compound  system  theory  remark  result
β-Si3N4 (0001) with surface densities of 6.0 nm⁻² for NH2 and 6.0 nm⁻² for NH  C atom (in CH5AlN; bonded to 3 H and Al) of the adsorbed product of the step N-AlMe2* + NH3 → N-AlMe(NH2)* + CH4 (earlier: AlMe3 monomer binds at N-H and loses Me as CH4), coverage 0.67 × 10¹⁴ cm⁻²  PBEsol ΔSCF on r²SCAN+rVV10 geometries  not checked against measurements; the product may have lower forms  core-level C 1s binding-energy shift (relative to C bonded to 3 H and Al in gaseous AlMe3) -2.06 eV
H-terminated Si(100)-(2×1) (one H per dimer atom)  C atom (in C2H6Al; bonded to 3 H and Al; one of 2 alike) of reacted AlHMe2 (inserted into a surface Si-Si bond), coverage 0.85 × 10¹⁴ cm⁻²  r²SCAN ΔSCF on r²SCAN+rVV10 geometries  not checked against measurements; other products may be lower  core-level C 1s binding-energy shift (relative to C bonded to 3 H and Al in gaseous AlHMe2) -1.65 eV; initial-state part of the C 1s shift (relative to C bonded to 3 H and Al in gaseous AlHMe2) 0.02 eV; final-state (screening) part of the C 1s shift (relative to C bonded to 3 H and Al in gaseous AlHMe2) -1.67 eV
ruthenium (0001) bearing a complete H adlayer in the fcc positions  C atom (in C6H19N2Si, which has no bond to the surface; bonded to 3 H and N; C-N 1.46 Å) of reacted SiMe2(NMe2)2 (turned into C6H19N2Si (with H from the slab, with no bond to the surface)), coverage 0.99 × 10¹⁴ cm⁻²  r²SCAN ΔSCF on r²SCAN+rVV10 geometries  not checked against measurements; other products may be lower; the hole is probably overscreened in this small cell; a charge-transfer final state, so the main line may lie higher  core-level C 1s binding-energy shift (relative to C bonded to 3 H and N in gaseous SiMe2(NMe2)2, after adding the adsorbate-free surface's work function) 0.63 eV; final-state (screening) part of the C 1s shift (relative to C bonded to 3 H and N in gaseous SiMe2(NMe2)2, after adding the adsorbate-free surface's work function) -1.43 eV
bare α-Al2O3(0001)  C atom (in C2H3O2; bonded to 2 O and C) of reacted acetic acid (split into C2H3O2 (on Al) and H (on O)), coverage 0.73 per nm²  r²SCAN ΔSCF on r²SCAN+rVV10 geometries  not checked against measurements; other products may be lower; less sure, as electrons probably drifted into a level that the hole pulls down  core-level C 1s binding-energy shift (relative to C bonded to 2 O and C in gaseous AcOH) -1.24 eV; final-state (screening) part of the C 1s shift (relative to C bonded to 2 O and C in gaseous AcOH) -1.41 eV
amorphous SiO2 bearing 4.1 OH groups per square nanometer  C atom (in a molecule with no bond to the surface; bonded to 2 H and 2 C; one of 2 alike) of intact adsorbed BuNH2, coverage 0.69 × 10¹⁴ cm⁻²  HSE06 ΔSCF on r²SCAN+rVV10 geometries  not checked against measurements; one small patch, and a learned potential made the glass; the surface is metastable, as it has a lower form  core-level C 1s binding-energy shift (relative to C bonded to 2 H and 2 C in gaseous BuNH2, 1.52 and 1.52 Å from its heavy neighbours) -0.71 eV
hydroxylated (-111) face of monoclinic-phase HfO2 bearing 2.3 terminal and 2.3 bridging OH groups per square nanometer  C atom (bonded to 2 H and 2 C) of intact adsorbed Si(nPr)Cl3, coverage 0.76 × 10¹⁴ cm⁻²  PBEsol ΔSCF on r²SCAN+rVV10 geometries  not checked against measurements; at best metastable, as a reacted form is lower  core-level C 1s binding-energy shift (relative to C bonded to 2 H and 2 C in gaseous Si(nPr)Cl3) -1.02 eV
p(2×1)-O/Mo(110) (0.5 ML, threefold hollow)  C atom (in CH3; bonded to 3 H, and to 3 Mo of the surface) of reacted HfCp2Me2 (split into C11H13Hf (on O) and CH3 (on Mo)), coverage 0.89 × 10¹⁴ cm⁻²  RPBE ΔSCF on r²SCAN+rVV10 geometries  not checked against measurements; other products may be lower  core-level C 1s binding-energy shift (relative to C bonded to 3 H and Hf in gaseous HfCp2Me2, after adding the adsorbate-free surface's work function) 0.45 eV
amorphous InGaZnO4 bearing 6.9 OH groups per square nanometer  C atom (bonded to 2 H and C, and to O of the surface) of intact adsorbed C2H4, coverage 0.86 × 10¹⁴ cm⁻²  HSE06 ΔSCF on r²SCAN+rVV10 geometries  not checked against measurements; one small patch, and a learned potential made the glass; the surface is metastable, as it has a lower form; a bond of the surface opens  core-level C 1s binding-energy shift (relative to C bonded to 2 H and C in gaseous C2H4) 0.29 eV
bare Ir(111) slab  C atom (bonded to 3 F and C; C-F 1.34 to 1.35 Å, C-C 1.53 Å) of intact adsorbed hexafluoroacetylacetone (enol), coverage 0.98 × 10¹⁴ cm⁻²  RPBE ΔSCF on r²SCAN+rVV10 geometries  not checked against measurements  core-level C 1s binding-energy shift (relative to C bonded to 3 F and C in gaseous Hhfac, 1.32, 1.34, 1.35 and 1.54 Å from its heavy neighbours, after adding the adsorbate-free surface's work function) -2.24 eV
bare Co(0001)  C atom (bonded to F and 2 C, and to Co of the surface) of intact adsorbed hexafluorobutadiene, coverage 1.19 per nm²  r²SCAN ΔSCF on r²SCAN+rVV10 geometries  not checked against measurements  core-level C 1s binding-energy shift (relative to C bonded to 2 C and F in gaseous C4F6, after adding the adsorbate-free surface's work function) -3.06 eV; initial-state part of the C 1s shift (relative to C bonded to 2 C and F in gaseous C4F6, after adding the adsorbate-free surface's work function) 0.55 eV; final-state (screening) part of the C 1s shift (relative to C bonded to 2 C and F in gaseous C4F6, after adding the adsorbate-free surface's work function) -3.61 eV
4H-carborundum  Ta at an interstitial site (Ta(i)), 4H polytype, charge +1, atom: C with 3 Si at 1.81 to 1.90 Å and 1 Ta at 2.12 Å, 2.1 Å from the defect  PBEsol ΔSCF on r²SCAN geometries  such values missed their lab check  core-level C 1s binding-energy shift (relative to the same site in the perfect crystal) 0.06 eV; core-level C 1s binding-energy shift (relative to the mean over C's sites in the perfect crystal) 0.03 eV
bare C54-TiSi2(001)  C atom (bonded to 2 H and C, and to Si and Ti of the surface; one of 2 alike) of intact adsorbed C2H4, coverage 0.64 per nm²  r²SCAN ΔSCF on r²SCAN+rVV10 geometries  not checked against measurements; the thin slab distorts; the surface is metastable, as it has a lower form  core-level C 1s binding-energy shift (relative to C bonded to 2 H and C in gaseous C2H4, after adding the adsorbate-free surface's work function) -2.63 eV; initial-state part of the C 1s shift (relative to C bonded to 2 H and C in gaseous C2H4, after adding the adsorbate-free surface's work function) 0.58 eV; final-state (screening) part of the C 1s shift (relative to C bonded to 2 H and C in gaseous C2H4, after adding the adsorbate-free surface's work function) -3.21 eV
bare NiSi (010) substrate (Pnma axes, b < a, c)  C atom (bonded to 3 F and C) of intact adsorbed CF3COOH, coverage 0.89 × 10¹⁴ cm⁻²  r²SCAN ΔSCF on r²SCAN+rVV10 geometries  not checked against measurements; the thin slab distorts; the surface is metastable, as it has a lower form; at best metastable, as a reacted form is lower  core-level C 1s binding-energy shift (relative to C bonded to 3 F and C in gaseous CF3COOH, after adding the adsorbate-free surface's work function) -2.66 eV; initial-state part of the C 1s shift (relative to C bonded to 3 F and C in gaseous CF3COOH, after adding the adsorbate-free surface's work function) -0.50 eV; final-state (screening) part of the C 1s shift (relative to C bonded to 3 F and C in gaseous CF3COOH, after adding the adsorbate-free surface's work function) -2.16 eV